Calculated properties

Formula	Symmetry	Case	Theory	Remark	Result
C2NbSi	#186	neutral C-on-Si antisite defect (C_Si), supercell of 32 atoms	GGA-PBEsol	-	density of states within about 0.4 eV of the Fermi energy 0.346 states/eV per atom
CdCl2-type nickelous chloride	#166	ultrathin sheet, 1 ML	LDA+U	-	maximum site-projected spin moment 1.659 μ_B
(001) GeNiPd surface	#129	6.3 Å thick film	WC	-	density of states within about 0.2 eV of the Fermi energy 0.135 states/eV per atom
GeO4Sn	#65	vanadium substituting for Ge, 1-in-4 replacement	GGA-PBE	doubtful: it includes the strain energy of another functional's geometry	energy of substitution -2.68 eV